{"compound": "ScCu3O6", "space_group": "Cmmm", "system": "-0.5% uniaxial strain along [010]", "method": "optB88-vdW", "density of states within about 0.2 eV of the Fermi energy [states/eV per atom]": 0.671}
{"compound": "cubic TiZn7", "space_group": "Fm-3m", "method": "rMS-RPBEl", "density of states within about 0.2 eV of the Fermi energy [states/eV per atom]": 0.617}
{"compound": "trigonal Sb2AgTe4", "space_group": "P3m1", "method": "OFR2", "density of states within about 0.2 eV of the Fermi energy [states/eV per atom]": 0.476}
{"compound": "hexagonal KPtH3", "space_group": "P63/mmc", "method": "rVV10", "remark": "doubtful", "density of states within about 0.2 eV of the Fermi energy [states/eV per atom]": 0.088}
{"compound": "tetragonal CoNi3", "space_group": "P4/nmm", "method": "PBEsol", "density of states within about 0.2 eV of the Fermi energy [states/eV per atom]": 1.383, "spin polarization near the Fermi level [%]": -76.28, "Voigt–Reuss–Hill shear modulus [GPa]": 112.0, "Hill-averaged Young's modulus [GPa]": 290.0, "single-crystal elastic constant C11 [GPa]": 422.6, "single-crystal elastic constant C12 [GPa]": 91.53}
{"compound": "monoclinic NiAg5In4", "space_group": "C2/m", "method": "HSE06", "density of states within about 0.2 eV of the Fermi energy [states/eV per atom]": 0.353}
{"compound": "orthorhombic TaCuB", "space_group": "Cmcm", "system": "at 8 GPa", "method": "HSE06", "density of states within about 0.2 eV of the Fermi energy [states/eV per atom]": 0.286}
{"compound": "tetragonal Cu2Ag", "space_group": "I4/mmm", "method": "r²SCAN", "density of states within about 0.2 eV of the Fermi energy [states/eV per atom]": 0.270, "average Fermi velocity [10⁵ m/s]": 10.76, "relative energy E_rel (reference: P63/mmc structure) [meV atom⁻¹]": -106.8}
{"compound": "tetragonal PdNi2Al", "space_group": "P4/mmm", "method": "PBEsol+SOC", "density of states within about 0.2 eV of the Fermi energy [states/eV per atom]": 0.904, "maximum site-projected spin moment [μB]": 0.293, "maximum magnitude of the site-projected orbital moment [μB]": 0.022}
{"compound": "orthorhombic TaWIr3Co3", "space_group": "Amm2", "system": "at 20 GPa", "method": "r²SCAN", "density of states within about 0.2 eV of the Fermi energy [states/eV per atom]": 0.374, "spin polarization near the Fermi level [%]": -7.97, "maximum site-projected spin moment [μB]": 1.144}
{"compound": "monoclinic Mo2WCo3AlGe2", "space_group": "Pm", "method": "PBEsol", "density of states within about 0.2 eV of the Fermi energy [states/eV per atom]": 1.112}
{"compound": "hexagonal NbMo3Co3", "space_group": "P-6m2", "method": "HSEsol", "density of states within about 0.2 eV of the Fermi energy [states/eV per atom]": 0.594}
{"compound": "hexagonal TiS", "space_group": "P-6m2", "system": "+2.4% biaxial strain in the (11-20) plane, other dimensions held", "method": "GFN1-xTB (tight binding)", "density of states within about 0.2 eV of the Fermi energy [states/eV per atom]": 2.584, "average Fermi velocity [10⁵ m/s]": 0.551, "E(ε) − E(0) [meV atom⁻¹]": 16.72, "average in-plane stress (tensile positive) [GPa]": 5.084}
{"compound": "hexagonal close-packed Ru", "method": "HSE12s", "density of states within about 0.2 eV of the Fermi energy [states/eV per atom]": 0.590, "structural energy difference ΔE relative to the fcc phase [meV atom⁻¹]": -155.0}
{"compound": "VMo3", "space_group": "Fm-3m", "system": "at 7.5 GPa", "method": "PBEsol", "density of states within about 0.2 eV of the Fermi energy [states/eV per atom]": 0.522, "average Fermi velocity [10⁵ m/s]": 6.545}
{"compound": "cubic CdO", "space_group": "Fm-3m", "system": "on the lattice of CaO", "method": "PBEsol", "density of states within about 0.2 eV of the Fermi energy [states/eV per atom]": 0.271, "average Fermi velocity [10⁵ m/s]": 2.270, "Voigt–Reuss–Hill shear modulus [GPa]": 42.27, "Hill-averaged Young's modulus [GPa]": 113.4, "single-crystal elastic constant C11 [GPa]": 166.8, "single-crystal elastic constant C12 [GPa]": 95.18}